Computed values

## clean W(110) surface, surface W atom (bonded to 10 W, and to C and Al of the adsorbate; 0.1 Å above the adsorbate-free surface's top heavy atom) beside intact adsorbed AlMe2(OiPr), surface concentration Γ = 0.88 nm⁻²
PBEsol ΔSCF on r2SCAN+rVV10 geometries results
remark: its lab check passed, but had no case like this; at best metastable, as a reacted form is lower
W 4f7/2 binding energy (referenced to the Fermi level, calibrated to one measured line): 31.34 eV
W 4f7/2 BE shift from the substrate signal: -0.05 eV

## GeAsSe (#52), Au(i)
DD-RSH-CAM results
remark: this charge state isn't settled
nearest-neighbor Au-Se distance (charge state -2): 2.42 Å

## polar orthorhombic ZrO2 (space group 29) with a cation-site Sn fraction of 6.25%, Zr30Sn2O64 SQS (one configuration), (001) film strained biaxially by +2%, collective polarization reversal with role reversal of polar and spacer layers
PBEsol results
remark: the same calculation in r2SCAN+rVV10 missed its lab check; real films switch at far lower fields
intrinsic coercive field from the maximum slope of the switching path, forward: 26.0 MV/cm
E_c (intrinsic, max. path slope, backward): 24.9 MV/cm

## a-As2Se3, one NH3 molecule, energetically preferred site in one glass model, centered 2.2 Å from the nearest atom of the unperturbed network, closest approach N–As at 2.38 Å, guest at rest
r2SCAN+rVV10 results
remark: a learned potential made the glass; counted from a lower form of the glass
highest harmonic frequency from the guest-only partial Hessian: 3520 cm⁻¹
ω_harm of the guest (2nd highest mode, fixed host): 3510 cm⁻¹
3rd highest guest harmonic frequency in the frozen-host approximation: 3390 cm⁻¹
rigid-host harmonic frequency ω of guest mode 4 (in descending order of frequency): 1600 cm⁻¹
rigid-host harmonic frequency ω of guest mode 5 (in descending order of frequency): 1580 cm⁻¹
rigid-host harmonic frequency ω of guest mode 6 (in descending order of frequency): 1140 cm⁻¹

## thermal ALD of Rh on Rh(211) from Rh(MeCp)(chd), then O3, doses: 10 Pa for 2 s then 100 Pa for 10 s, with 5 s purges, chd: 1,3-cyclohexadiene
a mean-field microkinetic model on rev-vdW-DF2 (worse than guessing on published processes) results
remark: this model missed its lab check; every site acts as a step edge in the model; the precursor already loosens a ligand as it lands; the model has no sink for the precursor's carbon, so any that stays limits growth; crowding rests on a rough rule; saturation is unsure, as dense layers rebuild the surface; rests on which adsorbates are assumed to crowd each other; the precursor may go on decomposing, so the real window may end far lower; the film may be impure; by-products leave only because the model's crowding weakens their binding; near this end, growth that counts as self-limited may still rise with the dose
onset temperature of the ALD window in a scan from 50 to 400 °C: 250 °C

## initially clean Si(100)-p(2×2) with buckled dimers after adsorption of 13.5 F atoms per nm², 1.18 nm^2 surface supercell
r2SCAN+rVV10 results
remark: a rebuilt layer, which a real surface needn't reach
initial-state mean Bader charge of the surface silicon atoms that go on to bond 2 added F: 0.10 e
mean Bader charge of surface Si bonded to 2 added F, after modification: 1.56 e
mean d(Si–Si) of intact back bonds, pre-modification, surface Si receiving 2 added F: 2.367 Å
mean Si–Si back-bond length after modification, intact back bonds of surface Si bonded to 2 added F: 2.335 Å

## the reaction NH* → H* + N* on Sc/Si-terminated ScSi(010) (axes c < a < b)
RPBE//rev-vdW-DF2 results
remark: not checked against measurements
reaction energy with each species adsorbed separately: 0.01 eV

## Co(0001) clean surface, reaction SiCl4 → SiCl3* + Cl* (dissociative adsorption), periodic surface cell, 0.84 nm²
r2SCAN+rVV10 results
QTAIM (Bader) charge of the reacting Si atom at the transition state: 2.66 e
QTAIM (Bader) charge of the reacting Cl atom at the transition state: -0.74 e